r2SCAN+rVV10//rev-vdW-DF2 run on CH3NC(CH3)NCH2(ads) → CH3NC(CH3)NCH(ads) + H(ads) on NiAl(110) with mixed Al/Ni termination (remark: not checked against measurements) finished: Δ_rE for separately adsorbed species = 0.13 eV
r2SCAN+rVV10 run on hydroxylated m-ZrO2(-111), bridging OH coverage 4.5 nm⁻², reaction butanal → C4H7O* + H* (as an enolate), 1.33 nm² surface unit cell (remark: not checked against measurements) finished: final-state energy with products adsorbed, relative to reactants at infinite separation = -0.94 eV
RPBE//rev-vdW-DF2 run on bond scission in SiH3Cl* yielding SiH2Cl* + H* on Si-terminated HfSi(210) (axes chosen so that b < c < a) (remark: not checked against measurements) finished: Δ_rE for separately adsorbed species = 0.05 eV
optB88-vdW//r2SCAN+rVV10 run on H/4H-SiC(0001) (one H on every first-layer Si), reaction Si-H* + Hf(NMe2)4 → Si-Hf(NMe2)3* + HNMe2 (Hf(NMe2)4 = tetrakis(dimethylamido)hafnium), 0.98 nm² surface unit cell (remark: not checked against measurements; on the hexagonally stacked one of this polytype's two terraces) finished: ΔE_rxn (separated reactants → separated products) = 0.19 eV
optB88-vdW//rev-vdW-DF2 run on cleavage of iodine from surface-bound SiI3N(CH3)2, with SiI2N(CH3)2 and I both staying adsorbed, on NbSi2(10-12) terminated by silicon (remark: not checked against measurements) finished: Δ_rE for separately adsorbed species = -1.64 eV
r2SCAN+rVV10 run on a-WO3 surface (4.1 OH nm⁻²) representing the native oxide of tungsten, reaction O-H* + HfCl4 → O-HfCl3* + HCl at a full inhibitor layer of (dimethylamino)trimethylsilane (bound by SiMe3(NMe2) + H* → SiC3H9* + C2H7N; 2.7 per nm²), 1.46 nm² surface unit cell (remark: not checked against measurements; one patch of a glass that a learned potential made) finished: ΔE_rxn (separated reactants → separated products) = 1.08 eV
optB88-vdW//rev-vdW-DF2 run on reaction CH3CH2CH3* → CH3CH2CH2* + H* on Ru/Si-terminated CsCl-type RuSi(110) (remark: not checked against measurements) finished: Δ_rE for separately adsorbed species = 0.62 eV
optB88-vdW//r2SCAN+rVV10 run on pristine (100) surface of TiN, reaction MoO2Cl2 → MoO2Cl2* (between the inhibitors) at a full inhibitor layer of butylamine (bound by BuNH2 → C4H10N* + ½ H2; 5.6 per nm²), 1.78 nm² surface unit cell (remark: not checked against measurements) finished: final-state energy with products adsorbed, relative to reactants at infinite separation = -2.72 eV
r2SCAN+rVV10//rev-vdW-DF2 run on surface reaction CH3N(ads) → CH3(ads) + N(ads) on the Mo/N termination of β-Mo2N(001) (remark: not checked against measurements) finished: Δ_rE for separately adsorbed species = -0.44 eV
r2SCAN+rVV10 run on otherwise passivated Si(001)-(2×1):Cl surface, reaction CH3* + H* → CH4(g) (recombinative desorption) at the two atoms of one dimer (Si-CH3 and Si-H), 2.36 nm² surface cell (remark: not checked against measurements; the reference surface relaxed to a lower form) finished: energy of reaction including desorption of the gaseous product = 2.15 eV, reaction energy (to the adsorbed products, before desorption) = 1.95 eV, ΔE_des (gaseous product) = 0.20 eV
RPBE//rev-vdW-DF2 run on reaction AlH(CH3)2* → Al(CH3)2* + H* on Al-terminated θ-CuAl2(001) precovered with 6.8 CH3 per nm², 1.46 nm² surface supercell (remark: this method puts whole depositions too far uphill; the surface itself rearranges; the layer rearranges into a higher form than its reference, and a lower one may exist) finished: Δ_rE for separately adsorbed species = 0.25 eV
optB88-vdW//rev-vdW-DF2 run on reaction Mo((CH3)3CN)(N(CH3)2)* → Mo((CH3)3CN)* + N(CH3)2* on Mo(111) (remark: this method puts whole depositions too far uphill) finished: Δ_rE for separately adsorbed species = 0.45 eV